Formula & System & Theory & Remark & Result \\
\hline
transition state of the gas-phase ligand exchange SiH3N(CH3)2 + Al(CH3)3 → SiH3CH3 + Al(N(CH3)2)(CH3)2 & on the singlet potential energy surface & ωB97X-D3(BJ) & - & Al-N distance (forming bond) 1.90 Å; Al-N Mayer bond order (forming bond) 0.63 \\
the product complex of the gas-phase ligand exchange Rh(Me-amd)(CO)2 + AlH3 → RhH(CO)2 + AlH2(Me-amd) & singlet; Me-amd: N,N'-dimethylacetamidinate & ωB97X-D3(BJ) & - & Al-N distance (bond that the reaction forms) 1.94 Å; Al-N Mayer bond order (bond that the reaction forms) 1.35 \\
reactant complex of the gas-phase ligand exchange Ti(N(CH3)2)4 + AlH3 → TiH(N(CH3)2)3 + AlH2(N(CH3)2) & total electron spin 0 & ωB97X-D3(BJ) & - & Al-N distance (bond that the reaction forms) 1.99 Å; Al-N Mayer bond order (bond that the reaction forms) 0.54 \\
intermediate in the aqueous cleavage of the Al-N bond of [Al(OH)3-NH2]⁻ (a cluster model of AlN in an alkali) by F⁻ & 3 further explicit waters, etchant at 1 mol/L, a path on which the metal first binds the new group; at this point: with the bond whole and a new group other than water on the metal & B3LYP-D4/C-PCM & continuum solvation is poor at so high a charge & Al-N distance (bond to the leaving group) 2.069 Å; Al-F distance (new bond) 1.823 Å; angle between the new bond and the bond to the leaving group 179 degrees \\
intermediate in the aqueous cleavage of the Al-N bond of Al(OH)2(H2O)-NHAl(OH)2(H2O) (a cluster model of AlN) by NH2OH (by its O) & 3 further explicit waters, etchant at 1 mol/L, a path on which the metal first binds the new group; at this point: with the bond whole and a new group other than water on the metal & B3LYP-D4/C-PCM & - & Al-N distance (bond to the leaving group) 1.949 Å \\
Al(OH)$_{2}$(H$_{2}$O)-NHAl(OH)$_{2}$(H$_{2}$O) (AlN cluster model) + HF + H$_{3}$O⁺ at TS1 of aqueous Al-N bond cleavage & 3 further explicit waters, etchant at 1 mol/L, its parts already together, a path on which the metal first binds the new group; at this point: Al-F forms and H transfer & B3LYP-D4/C-PCM & - & Al-N distance (bond to the leaving group) 1.907 Å; magnitude of the imaginary frequency 139 cm-1; Al-F distance (forming bond) 2.469 Å; angle between the forming bond and the bond to the leaving group 78 degrees \\
protonolysis reaction AlF₃ + (CH₃)₂NNH₂ → Al(CH₃N(CH₃)NH)F₂ + HF in the gas phase & - & ωB97X-D3(BJ) & - & Al-N distance (new bond in the first product) 1.79 Å; Al-N Mayer bond order (new bond in the first product) 1.48; Hirshfeld charge on the Al in the first product 0.63 e; H-F distance (new bond in the second product) 0.93 Å; H-F Mayer bond order (new bond in the second product) 0.97 \\
product complex of the gas-phase ligand exchange Al(N(CH3)2)3 + AlH3 → AlH(N(CH3)2)2 + AlH2(N(CH3)2) & total electron spin 0 & ωB97X-D3(BJ) & - & Al-N distance (bond that the reaction forms) 1.95 Å; Al-N Mayer bond order (bond that the reaction forms) 0.65 \\